compound, case, method, remark, result
silicon-I, "Au–O defect pair (Au_Si–Oᵢ), minimum-energy configuration at every charge state", DFT-HSE06, -, "lowest eigenvalue of the elastic dipole tensor in charge state +1, with the Fermi level at the VBM (positive for lattice expansion) -0.6 eV; elastic dipole tensor, middle principal component, q = +1, E_F at VBM, positive if the defect expands the lattice 2.9 eV; largest eigenvalue of the defect force-dipole tensor at charge +1, with the Fermi level at the valence band edge (positive when the defect expands the lattice) 22.5 eV"
Mg substituting for Co at the coincidence interface of Si-terminated CoSi2(111) with N-terminated WC-type TaN(0001), "one solute atom per 0.86 nm², matched at 7:12 surface cells, rotated by 10.9°, TaN strained by -2.2% and -2.2%", RPBE, "the same calculation in r2SCAN missed its lab check; an idealized interface, with no sites tried inside the TaN; may depend strongly on the coverage; a lower structure may exist; the clean interface may be only metastable; the conductor would break within itself first; the fracture surfaces are metastable", "solute-induced change in the work of separation per solute atom in the Rice-Wang model, solute on the TaN side after fracture (negative = embrittling) -0.56 eV"